DFT results

Calculations on Y2PdAl (space group P4/mmm) with r2SCAN meta-GGA yield a color coordinate L* of 74, a color coordinate a* of 2, a b* of 7 and a CIELAB chroma C* of 7.
Calculations on CaRu4B4 (space group P42/nmc) with r2SCAN meta-GGA yield a color coordinate L* of 79, a color coordinate a* of 2, a b* of 2 and a CIELAB chroma C* of 3.
Calculations on ZrTi6Bi6 (space group P6/mmm) with r2SCAN meta-GGA yield a color coordinate L* of 76, a color coordinate a* of 1, a b* of -1 and a CIELAB chroma C* of 1.
With r2SCAN meta-GGA, we obtain for ordered Mg0.5Zn2.5Ga4 (space group I-4) a color coordinate L* of 91, a color coordinate a* of 0.00, a b* of -1 and a CIELAB chroma C* of 1.
With r2SCAN meta-GGA, we obtain for Ti4Mo3Ga (space group Pmmm) a color coordinate L* of 81, a color coordinate a* of 0.00, a b* of 4 and a CIELAB chroma C* of 4.
With r2SCAN meta-GGA, we obtain for VIr2Al8 (space group Immm) a color coordinate L* of 73, a color coordinate a* of 3, a b* of -2 and a CIELAB chroma C* of 3.
Calculations on Mg3ZnSn3 (space group Cmmm) with r2SCAN meta-GGA yield a color coordinate L* of 86, a color coordinate a* of 4, a b* of -1 and a CIELAB chroma C* of 4.
Calculations on V5Ru6Ir (space group Immm) with r2SCAN meta-GGA yield a color coordinate L* of 85, a color coordinate a* of 1, a b* of -2 and a CIELAB chroma C* of 2.
Calculations on Ba2Au4AlSi3 (space group P-4m2) with r2SCAN meta-GGA yield a color coordinate L* of 76, a color coordinate a* of 2, a b* of 1 and a CIELAB chroma C* of 2.
With r2SCAN meta-GGA, we obtain for CaScRh4 (space group F-43m) a color coordinate L* of 85, a color coordinate a* of 4, a b* of -2 and a CIELAB chroma C* of 4.
Calculations on TiNbB4 (space group P6/mmm) with r2SCAN meta-GGA yield a color coordinate L* of 76, a color coordinate a* of 6, a b* of 2 and a CIELAB chroma C* of 6.
Calculations on MnCoGe (space group P-62m) with r2SCAN meta-GGA yield a color coordinate L* of 78, a color coordinate a* of 0.00, a b* of 0.00 and a CIELAB chroma C* of 0.00.
Calculations on Cu2ZnGeTe3S (space group Cm) with r2SCAN+rVV10 yield a color coordinate L* of 62, a color coordinate a* of -1, a b* of -4 and a CIELAB chroma C* of 4.
With r2SCAN meta-GGA, we obtain for Pd2RuSe2 (space group Ibam) a color coordinate L* of 78, a color coordinate a* of 0.00, a b* of 0.00 and a CIELAB chroma C* of 0.00.
Calculations on ZnGa5Al4 (space group I4) with r2SCAN meta-GGA yield a color coordinate L* of 95, a color coordinate a* of 0.00, a b* of 1 and a CIELAB chroma C* of 1.
Calculations on YSc5Au6 (space group Immm) with r2SCAN meta-GGA yield a color coordinate L* of 66, a color coordinate a* of 15, a b* of 11 and a CIELAB chroma C* of 18.